Simulation summary

LaY$_3$Si$_4$ (#8) (Cm configuration, 39% heteroatomic pairs) was studied in r2SCAN, where its volume per atom equals 23 Å³ per atom.
Within r2SCAN, MoSTe (Imma) is found to have an electronic DOS in a window of about ±0.2 eV centered on the Fermi energy of 0.793 states/eV per atom.
Within PET-OMat-S (machine-learned potential), Y$_8$ON (#5) ((010)-plane biaxial strain: -1.5%) is found to have a volume per atom of 29 Å³ per atom.
Within HSE06, CaRh$_3$Ge$_2$ (#191) (-2% [0001] uniaxial strain) is found to have a volume per atom of 17 Å³ per atom.
Hf4Mn (Ibam) (-1% biaxial strain in the (001) plane) was studied in r2SCAN, where its total magnetic moment per atom equals 0.2 μ_B/atom.
Ni3Cu7 (Cm) was studied in LDA, where its electronic DOS in a window of about ±0.2 eV centered on the Fermi energy equals 0.622 states/eV per atom.
TiSnPtSe$_6$ (#156) (+1% [1-100] uniaxial strain) was studied in r2SCAN+D3(BJ), where its reflectivity at 589 nm equals 44.83 %, its 589 nm refractive index equals 3.789, its imaginary part of the refractive index at 589 nm equals 2.130, its 193 nm refractive index equals 2.283 and its imaginary part of the refractive index at 193 nm equals 2.000.
C$_7$H$_3$F$_2$As (#11) (under 2 GPa) was studied in LDA, where its calculated band gap equals 2.0 eV.
Cr2OTeCl2 (Pmmn) (at 1 GPa) was studied in v2-sregTM, where its electronic DOS in a window of about ±0.4 eV centered on the Fermi energy equals 0.414 states/eV per atom, its degree of spin polarisation around E$_F$ equals 87.50 % and its largest atomic spin magnetic moment equals 3.408 Bohr magnetons.
Within PBEsol, Fe$_4$Co$_4$N (#139) is found to have a total magnetic moment per atom of 1.7 μ_B/atom.
ZrCoNiCu (#47) was studied in PBEsol, where its electronic DOS in a window of about ±0.2 eV centered on the Fermi energy equals 0.255 states/eV per atom, its average electron speed at the Fermi level equals 2.965 10⁵ m/s, its G$_{Hill}$ equals 85.62 GPa, its VRH Young's modulus equals 222.2 GPa, its isotropic Poisson ratio (VRH) equals 0.298 and its polycrystalline P-wave velocity equals 5.808 km/s.
Within PBEsol, Ni$_2$AuIn (#123) ((100)-plane biaxial strain: +0.75%) is found to have an electronic DOS in a window of about ±0.2 eV centered on the Fermi energy of 0.319 states/eV per atom, an average electron speed at the Fermi level of 3.835 10⁵ m/s, an E(ε) − E(0) of 0.982 meV per atom and a mean biaxial stress (tension positive) of 1.670 GPa.